Computed values

We ran transition-state theory on r2SCAN+rVV10 on the reaction 2 C8H17S* → C16H34S* + S* at a full inhibitor layer of 1-octanethiol (bound by OctSH → C8H17S* + ½ H2; 5.6 per nm²) on TiN(100) (clean surface) (1.78 nm² supercell) (remark: this method missed its lab check on layers' densities and losses; a higher saddle may lie on the way; other bonds change too; the products may lie far above their lowest places; with estimated vibrations) and found that its log10 of the reverse rate constant in s⁻¹ (250 °C) is 2.5.
We ran transition-state theory on HSE06-D3(BJ)//r2SCAN+rVV10 on the reaction O-H* + RuO4 → O-RuO3(OH)* on a-Al2O3 (7.2 OH/nm²) (1.11 nm² surface unit cell, gas-phase pressure of 10 Pa) (remark: r2SCAN+rVV10 missed its lab check on sticking probabilities; its electronic state is in doubt; one patch of a glass that a learned potential made; the slab has a lower form) and found that its log10 of the reverse rate constant in s⁻¹ (250 °C) is 5.7.
We ran transition-state theory on r2SCAN+rVV10 on the reaction Hf(NMe2)4 → C8H23HfN4* + H* (by C-H scission, on the surface's metal atoms; Hf(NMe2)4 = tetrakis(dimethylamido)hafnium) at a full inhibitor layer of aniline (bound by aniline → C6H6N* + ½ H2; 3.9 per nm²), less one molecule per cell, on bare cubic TaN(100), distorted (1.54 nm² cell, gas at 10 Pa) (remark: not checked against measurements; from a constrained structure, not a true saddle; its electronic state is in doubt; the ideal slab's distortion is peculiar to this cell; with estimated vibrations) and found that its log10 of the reverse rate constant in s⁻¹ (250 °C) is -6.9 and its log10 of the reaction probability per collision (250 °C) is -12.3.
When the reaction O-H* + Ru(EtCp)2 → O-Ru(EtCp)* + EtCpH (Ru(EtCp)2 = bis(ethylcyclopentadienyl)ruthenium) at a full inhibitor layer of (dimethylamino)trimethylsilane (bound by SiMe3(NMe2) + H* → SiC3H9* + C2H7N; 2.3 per nm²), less one molecule per cell, on hydroxylated rutile SnO2(110), with 4.7 terminal OH and 4.7 bridging OH per nm² (1.29 nm² cell, gas at 10 Pa) is calculated with transition-state theory on optB88-vdW//r2SCAN+rVV10 (remark: not checked against measurements; from a constrained structure, not a true saddle; sensitive to the slab's thickness; with estimated vibrations), the log10 of the reverse rate constant in s⁻¹ (250 °C) is 2.4 and the log10 of the forward rate per site in s⁻¹, ignoring the reverse reaction (250 °C) is -9.7.
When the reaction C6H5* + H2O → C6H6 + OH* at a full inhibitor layer of C6H6 (bound by C6H6 → C6H5* + ½ H2; 2.7 per nm²) on bare W(110) slab (1.48 nm² surface unit cell, gas-phase pressure of 10 Pa) is calculated with transition-state theory on rev-vdW-DF2//r2SCAN+rVV10 (remark: r2SCAN+rVV10 missed its lab check on layers' densities and losses), the log10 of the reverse rate constant in s⁻¹ (250 °C) is 8.6, the Arrhenius activation energy of desorption of the gaseous product (250 °C) is 1.12 eV, the log10 of the rate constant of desorption of the gaseous product in s⁻¹ (250 °C) is 7.0 and the log10 of the reaction probability per collision (250 °C) is -3.8.
We ran transition-state theory on rev-vdW-DF2//r2SCAN+rVV10 on the reaction Ru(tmm)(CO)3 → Ru(tmm)(CO)2* + CO* (Ru(tmm)(CO)3 = tricarbonyl(trimethylenemethane)ruthenium) at a full inhibitor layer of (3-aminopropyl)triethoxysilane (bound by APTES → SiC9H22NO3* + ½ H2; 1.3 per nm²), less one molecule per cell, on bare Ru(0001) (1.57 nm² cell, gas at 10 Pa) (remark: not checked against measurements; from a constrained structure, not a true saddle; with estimated vibrations) and found that its log10 of the reverse rate constant in s⁻¹ (250 °C) is 11.0 and its log10 of the reaction probability per collision (250 °C) is 0.0.
When the reaction MoO2Cl2 → MoOCl2* + O* at a full inhibitor layer of (dimethylamino)trimethylsilane (bound by SiMe3(NMe2) → SiC5H14N* + ½ H2; 0.9 per nm²) on clean (010) surface of orthorhombic NiSi (Pnma, b < a and b < c) (1.13 nm² surface unit cell, gas-phase pressure of 10 Pa) is calculated with transition-state theory on rev-vdW-DF2//r2SCAN+rVV10 (remark: not checked against measurements; from a constrained structure, not a true saddle; the slab has a lower form; with estimated vibrations), the log10 of the reverse rate constant in s⁻¹ (400 °C) is 11.3 and the log10 of the forward rate per site in s⁻¹, ignoring the reverse reaction (400 °C) is 4.2.
When the reaction MoF6 → MoF4* + F* + F* at a full inhibitor layer of butanal (bound by butanal → C4H7O* + ½ H2; 5.9 per nm²), less one molecule per cell, on bare Mo(110) slab (1.54 nm² surface unit cell, gas-phase pressure of 10 Pa) is calculated with transition-state theory on rev-vdW-DF2//r2SCAN+rVV10 (remark: not checked against measurements; from a constrained structure, not a true saddle; the inhibitors move aside, over an unknown barrier; the rate leaves out the wait in a deeper state, so may be far too fast; the top may be a constrained point on the way into the layer; with estimated vibrations), the log10 of the reverse rate constant in s⁻¹ (400 °C) is 2.0 and the log10 of the reaction probability per collision (400 °C) is -1.0.
We ran transition-state theory on r2SCAN+rVV10 on the reaction Ru(PhEt)(Et-chd) → C16H21Ru* + H* (by C-H scission, with further changes of bonds; Ru(PhEt)(Et-chd) = (1-ethyl-1,4-cyclohexadiene)(ethylbenzene)ruthenium) on bare C54-phase TiSi2(001) (1.57 nm² surface unit cell, gas-phase pressure of 10 Pa) (remark: this method missed its lab check on sticking probabilities; a lower path may exist; crowded by its periodic images; other bonds change too; the slab has a lower form) and found that its log10 of the reverse rate constant in s⁻¹ (250 °C) is 10.8 and its log10 of the reaction probability per collision (250 °C) is 0.0.
When the reaction Ru(tmm)(CO)3 → Ru(tmm)(CO)2* + CO* (Ru(tmm)(CO)3 = tricarbonyl(trimethylenemethane)ruthenium) at a full inhibitor layer of butanethiol (bound by BuSH → C4H9S* + ½ H2; 5.9 per nm²) on bare Cu(100) (1.01 nm² cell, gas at 10 Pa) is calculated with transition-state theory on r2SCAN+rVV10 (remark: not checked against measurements; a higher saddle may lie on the way; a product has no bond to the surface, and might desorb; a surface atom is drawn up, over an unknown barrier; an unconfirmed saddle; with estimated vibrations), the log10 of the reverse rate constant in s⁻¹ (250 °C) is 8.2.
When the reaction Hf(NMe2)4 → HfC8H24N4(H)* (in which the surface's O-H bond parts, with what it took from the surface in brackets; Hf(NMe2)4 = tetrakis(dimethylamido)hafnium) at a full inhibitor layer of benzotriazole (bound by benzotriazole + OH* → C6H4N3* + H2O; 4.2 per nm²) on a-HfO2 (6.7 OH/nm²) (1.19 nm² surface unit cell, gas-phase pressure of 10 Pa) is calculated with transition-state theory on r2SCAN+rVV10 (remark: not checked against measurements; a product has no bond to the surface, and might desorb; includes a rearrangement of the surface; one patch of a glass that a learned potential made; other bonds change too; the inhibitors move aside, over an unknown barrier; with estimated vibrations), the log10 of the reverse rate constant in s⁻¹ (250 °C) is -7.3.
We ran transition-state theory on rev-vdW-DF2//r2SCAN+rVV10 on the reaction RuO4 → RuO3* + O* (opening one of the surface's Si-Si bonds, with one of its O inserted into a bond of the surface) on Cl/Si(100)-(2×1) at one Cl per dimer atom (1.18 nm² surface unit cell, gas-phase pressure of 10 Pa) (remark: this method missed its lab check on sticking probabilities; a higher saddle may lie on the way; a lower, reacted state exists; a structure isn't fully relaxed; the product isn't quite the equation's) and found that its log10 of the reverse rate constant in s⁻¹ (250 °C) is 7.7.